Simulation summary

We ran PET-OMat-S (machine-learned potential) on the point defect $\mathrm{Sn_{Ga}}$ in In$_{2}$GaAlAs$_{4}$ [I-42m] (1 in 5) and found that its substitution energy is 0.61 eV.
When the point defect $\mathrm{Si_{Ga}}$ (site 1 of 2) in AgAuGa$_{2}$Se$_{4}$ [I-4] (1 in 10) is calculated with r2SCAN meta-GGA, the cell length a is 5.995 Å, the c-axis lattice parameter is 11.10 Å, the ⟨d⟩ from the doped site to its 4 NNs is 2.310 Å and the volume change per atom is 1.006 %.
When the point defect $\mathrm{V_{S}}^{0}$ (site 1 of 4) in Cd$_{4}$HgS$_{4}$Se [Cm] (30-atom cell, from the pure elements) is calculated with SG4, the energy of formation is 2.52 eV.
We ran HSE06 hybrid DFT on scandium-site vanadium in Sc$_{2}$C [P-3m1] (1 in 18) (remark: doubtful: it includes the strain energy of another functional's geometry) and found that its substitution energy is 0.97 eV.
When VOF$_{2}$ [Pnn2] is calculated with PBEsol+DMFT, the largest lasting magnetic moment of any d shell in the paramagnetic regime is 1.052 μB and the largest unscreened (instantaneous) d-shell local moment is 1.556 μB.
We ran DFT-LDA on the (11-20) surface plane of MgHgZn$_{2}$S$_{4}$ [R3m] (3.9 Å film) and found that its calculated band gap E$_{g}$ is 2.86 eV.
When the point defect $\mathrm{V_{Pt}}^{0}$ (site 4 of 5) in WRhPt$_{14}$ [P4/mmm] (32-atom cell) is calculated with DFT (PBEsol), the density of states within about 0.4 eV of the Fermi energy is 1.143 states/eV per atom.
When the point defect $\mathrm{Sb_{Si}}$ (5-fold site) in ZrNi$_{2}$Si$_{3}$ [C2/m] (1 in 24) is calculated with DFT-LDA, the density of states within about 0.4 eV of the Fermi energy is 0.378 states/eV per atom.